According to DFT-LDA, InP(10-10) (P63/mmc, hexagonal) (13.4 Å thick film) has a WF of 5.48 eV. In the lab, InP (zincblende, F-43m) shows a work function of 4.65 eV (5e+15 carriers per cm³, 300 K, n-type, photoemission).
At the HSE06@PBE level, a sheet of SnPbO2 (P4/nmm) (3 layers) (remark: doubtful) shows an electron affinity (EA) of 2.33 eV.